According to r²SCAN+rVV10, monoclinic C15H10F3NO2 [P21] has a ΔE_hull of 326 meV atom⁻¹, a cohesive energy of the solid of 5.21 eV/atom and a density of 1.66 g/cm³.

According to r2SCAN, monoclinic Ba2RhZn2 [C2/m] has a real relative permittivity (n² − k²) at 633 nm of -2.8 and an imaginary permittivity ε″ at 633 nm of 17.